Simulation summary

## Cs3ReO5 [Cmcm], N substituting for O (site 3 of 3), 1 in 20
DFT-HSE06 results
remark: doubtful: the cells may differ in a second way, such as a distortion that only some of them made, so their differences needn't come from the stated change
average distance from the impurity site to its closest neighbour: 1.864 Å